Task: estimate the r2SCAN+rVV10 result for a surface W atom (bonded to 10 W, and to O of the adsorbate; 0.1 Å above the adsorbate-free surface's top heavy atom; one of 3 alike) beside intact adsorbed CF3COOH on pristine W(110) (adsorption density 0.88 nm⁻²).
Answer: minimum W–W bond length 2.69 Å, maximum W–W bond length 3.20 Å and d(W–O_ads) 2.23 Å